{"formula": "amorphous Ga-Zn oxide (Ga:Zn = 5:1)", "case": "O atom (neighbours Ga at 1.83 Å (which has 4 O), Ga at 1.94 Å (5 O), Ga at 1.96 Å (4 O); 2.61 Å from the defect) at an O vacancy holding two H (charge 0; as two H on metals; the missing O was bonded to 3 Ga; nearest metals Ga at 1.8 Å, Ga at 2.1 Å, Ga at 2.2 Å, Ga at 3.1 Å and Zn at 3.4 Å)", "xc": "r2SCAN meta-GGA", "remark": "such values missed their lab check; a learned potential made the glass", "¹⁷O C_Q [MHz]": 5.68, "η (EFG)": 0.52}
{"formula": "the gas-phase dissociation SnF(hmds)⁺ → Sn(hmds)⁺ + F", "case": "hmds: bis(trimethylsilyl)amido", "xc": "ωB97M-V//ωB97X-D3(BJ)", "remark": "not checked against measurements", "energy change on dissociation at 0 K [eV]": 2.93}
{"formula": "WO(CH3)Cl3* + H* → WOCl3* + CH4* on W(110)", "xc": "harmonic transition-state theory on rev-vdW-DF2", "remark": "this method missed its lab check on barriers; the barrier may be far too high, as the path may not begin at the reactant's lowest pose", "log10 of the forward rate coefficient in s⁻¹ per surface site at 200 °C, for unit coverages of the reactants": 0.0, "log10 of the forward rate coefficient in s⁻¹ per surface site at 300 °C, for unit coverages of the reactants": 2.4, "log10 of the forward rate coefficient in s⁻¹ per surface site at 400 °C, for unit coverages of the reactants": 4.1, "log10 of the reverse reaction rate per site in s⁻¹ at unit coverages and 300 °C": -2.6}
{"formula": "BiSbTe3", "sg": "P2/m", "case": "Re incorporated on the Bi sublattice, an ordered alloy", "xc": "r2SCAN+rVV10 with HSE06 band edges", "remark": "an unsure finite-size correction; spin-orbit coupling matters here, and is left out; less sure for a partly filled d or f shell; a charge may not be stable; this method missed its lab check", "(+1/0) donor level above the valence band [eV]": 0.44, "(+1/0) donor level below the conduction band [eV]": 0.17, "(0/-1) acceptor level above the valence band [eV]": 0.58, "(0/-1) acceptor level below the conduction band [eV]": 0.03}
{"formula": "hydroxylated hexagonal La2O3(0001), with 10.0 OH per nm²", "case": "band of the bend of OH bonded to three La (the highest in wavenumber of 4 such; one mode per cell) at the reacting site before the step O-H* + O-HfCl3* → (O)2HfCl2* + HCl (earlier: HfCl4 binds at O-H and loses Cl as HCl), 1.2 nm² cell", "xc": "GGA-PBEsol", "remark": "such values missed their lab check in r2SCAN+rVV10; one of several forms of this termination", "harm. freq. [cm-1]": 733}
{"formula": "single tungsten adatom on Cu(100) whose surface layer is a quarter Cr", "xc": "GGA-PBEsol", "remark": "the adatom is metastable, as it's lower once it enters or rearranges the surface; functionals disagree on its spin; the added element's arrangement is assumed", "nearest-neighbour distance to Cr at the preferred adsorption site [Å]": 2.00, "adatom height at the lowest-energy site, relative to the outermost atom of the clean surface [Å]": 1.36, "Bader charge in the most favourable adsorption site [e]": 0.15, "magnitude of the adatom's Hirshfeld magnetic moment (spin only) at the lowest-energy site [Bohr magnetons]": 0.54}
{"formula": "reaction AlCpI* → AlI* + (Cp)* on Al-terminated NiAl(100)", "xc": "harmonic transition-state theory on optB88-vdW//rev-vdW-DF2", "remark": "the same calculation in rev-vdW-DF2 missed its lab check on barriers; an adsorbate's ring lies on the surface, and has nearly left its metal; the barrier may be far too high, as the path may not begin at the reactant's lowest pose; further bonds break past the saddle", "log10 of the forward rate constant in s⁻¹ at 200 °C": 7.1, "log10 of the forward rate constant in s⁻¹ at 300 °C": 8.2, "log10 of the forward rate constant in s⁻¹ at 400 °C": 8.9}
{"formula": "Ru(CO)5 adsorbed on Al/Ru-terminated RuAl(110)", "xc": "RPBE//rev-vdW-DF2", "remark": "the same calculation in rev-vdW-DF2 missed its lab check on binding energies; a pose with a barely broken bond is lower; some starts fell apart, so it may be short-lived", "adsorption free energy in the harmonic approximation at 200 °C and 10 Pa [eV]": -0.69, "adsorption free energy in the harmonic approximation at 300 °C and 10 Pa [eV]": -0.38, "adsorption free energy in the harmonic approximation at 400 °C and 10 Pa [eV]": -0.07}
{"formula": "zinc-blende gallium monoarsenide", "case": "Tc incorporated on the Ga sublattice, in its lowest form at each charge", "xc": "DD-r2SCAN", "relaxation volume of the defect with charge +1, electron chemical potential at the VBM [Å³]": 1.0, "Ω_rel for q = +1 with E_F at the conduction-band minimum [Å³]": 19.2, "dE_f/dε_∥ ((001) biaxial strain, tension positive, charge state +1, E_F = E_VBM) [meV/%]": -5, "strain derivative of the defect formation energy under uniaxial tension along [110], charge state +1, Fermi level at the VBM [meV/%]": -3}
{"formula": "elemental silicon-I", "case": "S on a lattice site neighboring Te on a lattice site, charge +1, spin 1/2, about Cs symmetry, nucleus: Si with 1 S at 2.29 Å and 3 Si at 2.33 to 2.36 Å, 3.97 Å from the atom with the most spin", "xc": "PBEsol on HSE06 geometries", "remark": "probably depends on the cell's size; sensitive to the k-mesh", "spin-up minus spin-down electron count in the atom's Voronoi cell [electrons]": 0.058}
{"formula": "GaN (P63mc) with As on 1.39% of the N sites (6.1×10²⁰ cm⁻³)", "case": "periodic array of neutral dopants, at the undoped r2SCAN lattice, no spin-orbit coupling", "xc": "TASK on r2SCAN geometries", "remark": "not checked against measurements", "v_doped/v_undoped (conduction band velocity, supercell folding corrected, at the filling level for one electron per dopant)": 1, "spectral weight of the unfolded conduction band at the level corresponding to one electron per dopant [%]": 97, "As character of the CB (at E_F for 1 e⁻ per dopant) [%]": 0.4, "conduction-band character from the original atom on the dopant site before substitution, at the one-electron-per-dopant Fermi level [%]": 0.9}
{"formula": "bare Co(0001) surface", "case": "Cl atom (in Cl3Ti; bonded to Ti, and to Co of the surface; one of 3 alike) of the adsorbed product of the step TiCl4 → TiCl3* + Cl*, coverage 1.19 per nm²", "xc": "r2SCAN on r2SCAN+rVV10 geometries", "remark": "the product may have lower forms", "Q_Bader of Cl (ground state) [e]": -0.60, "Cl Bader charge (core-hole state, incl. hole charge) [e]": -0.03, "gain in QTAIM electron population of the adsorbate due to the core hole (exaggerates the charge transfer)": 0.64, "difference between the highest and lowest initial-state Cl 2p3/2 shifts of like atoms [eV]": 0.12}
{"formula": "WF6 on a fluorinated rutile GeO2(110) slab with 5.6 terminal and 5.6 bridging F per square nanometre", "case": "coverage 0.93 per nm², intact", "xc": "r2SCAN+rVV10", "net QTAIM charge of the adsorbate [e]": 0.00, "adsorption-induced change in vacuum level, ΔE_vac [eV]": -0.10}
{"formula": "AlMe2(OiPr) adsorbed on θ-TaN(0001), with a full layer of NH in the places of the next N", "case": "coverage 1.12 per nm², intact", "xc": "vdW-DF2", "remark": "an idealized termination", "shortest adsorbate–surface Al–N distance [Å]": 2.07}
{"formula": "reaction of SiF3-OPO(OH)2 (cluster model of PSG) with HF and H3O⁺ in aqueous solution that cleaves the Si-O bond", "case": "3 further explicit waters, etchant at 1 mol/L, its parts already together, associative path", "xc": "ωB97M-V/SMD//B3LYP-D4", "remark": "this method missed its lab check", "ΔG_PC relative to isolated reactants (T = 25 °C) [kJ mol⁻¹]": -19.7}
{"formula": "Al(CH3)2Cl adsorbed on (110)-oriented, Al/Ir-terminated IrAl after prior adsorption of 7.8 CH3 per nm²", "case": "1.02 nm² cell", "xc": "rev-vdW-DF2", "remark": "this method missed its lab check on clean surfaces", "adsorbate binding energy (negative = attractive) [eV]": -0.59}
{"formula": "the Mo adatom on Si-terminated C11b MoSi2(112)", "case": "top atoms shifted to the lowest form found in the cut's own cell", "xc": "r2SCAN meta-GGA", "remark": "this method missed its lab check on pure metals' adatoms; a lower path may exist; may depend on the cell's size; uses lower magnetic states in which it wasn't relaxed; this form of the face wouldn't be stable in equilibrium", "hopping barrier along [11-1] [eV]": 1.56, "migration barrier across [11-1] [eV]": 1.66, "ΔE_mig (⊥ [11-1], relative to lowest metastable state on path) [eV]": 0.83}
{"formula": "amorphous 5:1:3 indium-gallium-zinc oxide", "case": "In atom (bonded to 6 O; 3.92 Å from the defect) at interstitial H (charge +1; as a hydroxyl; nearest metals In at 2.5 Å, Ga at 2.5 Å, Zn at 2.9 Å, In at 2.9 Å and In at 3.1 Å)", "xc": "r2SCAN meta-GGA", "remark": "not checked against measurements; a learned potential made the glass; includes a lasting rearrangement of the glass; without the cell's charged background, about 0.2 eV higher per unit of positive charge; with the core hole its sign may differ", "ΔE_B(In 1s, initial state) with respect to the pristine-film In average [eV]": -0.38, "In 1s binding energy shift without final-state effects, relative to the same atom in the absence of the defect [eV]": 0.07}
{"formula": "reaction MoHCp(CO)3* → MoH(cyclo[CCHCHCHCH])(CO)3* + H* on Mo(110) precovered with 9.1 CO per nm²", "case": "1.75 nm² cell", "xc": "RPBE//rev-vdW-DF2", "remark": "the barrier may be too high, as the path starts above the reactants' lowest state; a lower path, on which other bonds change too, may exist; any barrier to entering the layer is left out", "transition-state level on the energy profile, with the gas-phase reactant as zero [eV]": 2.61}
{"formula": "amorphous 2:3:1 indium-gallium-zinc oxide", "case": "O atom (neighbours In at 2.07 Å (which has 5 O), In at 2.13 Å (6 O), In at 2.15 Å (6 O), In at 2.54 Å (4 O); 3.6 Å from the defect) at an O vacancy holding one H (charge -1; as H on metal; the missing O was bonded to 1 In and 2 Ga; nearest metals Ga at 1.7 Å, In at 1.8 Å, Ga at 2.1 Å, Ga at 3.0 Å and Ga at 3.5 Å)", "xc": "r2SCAN ΔSCF", "remark": "not checked against measurements; a learned potential made the glass; the structure isn't a minimum in HSE06; metals trap two of the electrons, and in HSE06 such forms are almost never as stable as charge +1; includes a lasting rearrangement of the glass; without the cell's charged background, about 0.2 eV higher per unit of positive charge", "O 1s XPS binding energy shift vs. the mean over O atoms in the defect-free film [eV]": -0.61}
{"formula": "rs-ZnS with 33.3 cation% Ca", "case": "stress-free, one quasi-random Zn32Ca16S48 cell", "xc": "r2SCAN+rVV10", "remark": "not checked against measurements", "unit-cell parameter a [Å]": 5.348}
{"formula": "dissociation of adsorbed SiH2I2 into adsorbed SiH2I and adsorbed I on the Si-terminated (011) surface of IrSi (b < a < c setting) precovered with 7.6 Si per nm²", "case": "1.57 nm² cell", "xc": "rev-vdW-DF2", "remark": "this method missed its lab check on clean surfaces' barriers; the surface itself rearranges; DFT didn't follow the whole path", "activation energy of the reverse reaction from the separately adsorbed products [eV]": 1.17}
{"formula": "4H-carborundum", "case": "Hg incorporated on the Si sublattice, 4H polytype, charge -1, spin 1/2, on the hexagonal site of Si, about C1 symmetry, nucleus: C with 3 Si at 1.84 to 1.85 Å and 1 Hg at 2.22 Å, with the most spin", "xc": "DD-PBE0 on HSE06 geometries", "isotropic ¹³C hyperfine coupling constant [MHz]": 31.5, "dipolar part of the ¹³C hyperfine interaction, (A∥ − A_iso)/2 [MHz]": 35.3, "spin-up minus spin-down electron count in the atom's Voronoi cell [electrons]": 0.362}
{"formula": "O-vacancy defect close to the Al2O3 (amorphous)/ZnO(11-20) heterointerface", "case": "2.1 Å into the amorphous Al2O3 from interface 1, at a site bonded to 3 Al, Fermi level at the VBM of ZnO, against O2 molecules", "xc": "HISS", "remark": "one site in one model; a charge may be bound only by the small cell; not checked against measurements", "formation energy, charge state +1 [eV]": 2.88}